DFT results

compound, space group, case, theory, result
TiZnGa, P-6m2, -, PBEsol, orientationally averaged ρλ figure of merit 18.92 10⁻¹⁶ Ω m²; in-plane ρλ product 43.09 10⁻¹⁶ Ω m²; (ρλ)_c 8.916 10⁻¹⁶ Ω m²; Poisson's ratio (Voigt–Reuss–Hill average) 0.218; polycrystalline P-wave velocity 5.925 km/s; isotropic aggregate V_S 3.557 km/s
Hf2Se3S, P-3m1, -, rVV10, V/N 25 Å³ per atom
Cs2Li4Br5Cl, I-42m, +2.4% shear strain between [100] and [001], r2SCAN, lowest optical-branch frequency at the BZ center (negative for an imaginary mode) 46.79 cm-1; ⟨ε_∞⟩ 2.739; mean long-wavelength refractive index 1.655
W3Ta, Pmm2, -, HSE06, heat of formation 0.1 eV per atom